zinc-blende Si0.5Ge0.5 / WC / bulk elastic modulus: 82 GPa
MnFeNi in P3m1, trigonal / MEAM (force field) (remark: without LO-TO splitting) / highest-frequency Γ mode without LO–TO splitting: 232 1/cm